Calculated properties

HSE06 ΔSCF on r2SCAN+rVV10 geometries run on monoclinic HfO2(001) after amination, with bridge-bonded NH2 at 3.8 nm⁻² and bridge-bonded OH at 3.8 nm⁻², surface Hf atom (bonded to 5 O and N, and to S of the adsorbate; 1.3 Å below the adsorbate-free surface's top heavy atom) beside intact adsorbed H2S, adsorption density 0.95 nm⁻² (remark: its lab check passed, but had no case like this; the surface is metastable, as it has a lower form; its calibration, in a metal, may not carry over; less sure for a transition metal in a compound) finished: EB(Hf 4f7/2) (adsorbate-free surface E_vac = 0, calibrated to one experimental line) = 20.58 eV